{"compound": "SnCdLaH", "space_group": "No. 129", "method": "HSE06 hybrid DFT", "calculated band gap with SOC [eV]": 0.00}
{"compound": "HgSr3Br8", "space_group": "No. 166", "method": "r²SCAN+rVV10 shifted to the HSE06 gap", "static refractive index n(0)": 1.85, "ion-clamped dielectric constant": 3.43, "real part of the complex refractive index at 589 nm": 1.91, "double refraction at long wavelengths": 0.036, "optical birefringence at 589 nm": 0.033, "Abbe number": 18}
{"compound": "Hg2Cs3Cl2F5", "space_group": "No. 139", "method": "r²SCAN+rVV10", "mean Bader basin volume V_Bader of Cs [Å3]": 33.2, "mean Bader basin volume V_Bader of Hg [Å3]": 17.9, "mean Bader basin volume V_Bader of Cl [Å3]": 32.8, "mean Bader basin volume V_Bader of F [Å3]": 14.7}
{"compound": "Au4Ge2Bi3", "space_group": "No. 2", "method": "r2SCAN meta-GGA", "width of the hyperbolic region [eV]": 0.00, "interband ε_2 averaged over 800–2500 nm": 64}
{"compound": "CsZnIn2Br5", "space_group": "I4/mcm", "method": "r²SCAN+rVV10", "average Bader charge of Cs [e]": 0.84, "average Bader charge of Zn [e]": 1.00, "average Bader charge of In [e]": 0.75, "average Bader charge of Br [e]": -0.67}
{"compound": "Al2Cu4MnSc", "space_group": "No. 123", "method": "r2SCAN meta-GGA", "ρλ along the worst axis [×10⁻¹⁶ Ω m²]": 16.5, "spin polarisation of the current [%]": 3}
{"compound": "LaLiTe2", "space_group": "No. 59", "method": "r²SCAN+rVV10", "hole effective mass along b [m_e]": 0.67, "hole mass parallel to the c-axis [m_e]": 0.74, "m_h* (∥ a) [m_e]": 1.1}
{"compound": "CuCsGeF6", "space_group": "No. 5", "method": "r²SCAN + spin-orbit coupling", "spin splitting ΔE_VB [meV]": 0.00, "spin splitting Δ_CB [meV]": 0.00}
{"compound": "Ir2Ba2As2N", "space_group": "No. 2", "method": "r2SCAN meta-GGA", "reflectance at 450 nm [%]": 35, "reflectance at 550 nm [%]": 36, "reflectance at 633 nm [%]": 37, "reflectance at 650 nm [%]": 38}
{"compound": "In4ZnSr5", "space_group": "No. 123", "method": "r2SCAN meta-GGA", "d_NN(Sr–Zn) [Å]": 3.42, "d_NN(Sr–In) [Å]": 3.50}
{"compound": "Mn(HSO4)2·H2O", "space_group": "P21/c", "method": "r²SCAN+U+rVV10", "maximum spin moment within an atomic sphere [μB]": 4.28, "relative energy of the lowest-lying non-altermagnetic spin structure (lowest altermagnet taken as zero) [meV per magnetic atom]": -0.2}
{"compound": "Ga3Ru4Ge", "space_group": "No. 47", "method": "r2SCAN meta-GGA", "Ru 4d PDOS per atom integrated over occupied states": 7.5, "normalized first moment of the occupied Ru 4d projected density of states about E_F [eV]": -2.17, "Ga 4s PDOS per atom integrated over occupied states": 0.9, "normalized first moment of the occupied Ga 4s projected density of states about E_F [eV]": -7.53, "Ga 4p PDOS per atom integrated over occupied states": 2.0, "normalized first moment of the occupied Ga 4p projected density of states about E_F [eV]": -4.08}